Formula & Space group & System & Theory & Shortest Be–S bond length, q = 0 [angstrom] & Be dopant offset from the lattice site at q = 0 [angstrom] & Shortest Be–S bond length, q = -2 [angstrom] & Be dopant offset from the lattice site at q = -2 [angstrom] \\
\hline
1T-HfS2 & P-3m1 & Be on Hf's site & DD-RSH-CAM & 2.09 & 0.95 & 2.05 & 1.12 \\